Calculated properties

Task: estimate the r²SCAN+rVV10//rev-vdW-DF2 result for the reaction CH3C(CH)O* → CH3CCH* + O* on Mo(110) (remark: the same calculation in rev-vdW-DF2 missed its lab check).
Answer: forward barrier E_a,fwd, referenced to the adsorbed reactant 0.10 eV